DFT results

compound, system, theory, remark, "W 4f7/2 core-level binding energy (CLBE, Fermi-level reference, aligned to one measured peak) [eV]", W 4f7/2 binding energy shift relative to the substrate peak [eV], initial-state contribution to the W 4f7/2 core-level shift relative to the substrate peak [eV], final-state term of ΔEB(W 4f7/2) relative to the substrate peak [eV]
bare W(110), "surface W atom (bonded to 10 W, and to 5 C of the adsorbate; 0.3 Å above the adsorbate-free surface's top heavy atom) beside the adsorbed product of the step C5H5* → C5H4* + H* (earlier: Cp is adsorbed alone), coverage 0.88 per nm²", r²SCAN ΔSCF on r²SCAN+rVV10 geometries, "its lab check passed, but had no case like this; the product may have lower forms", 31.71, 0.32, 0.38, -0.06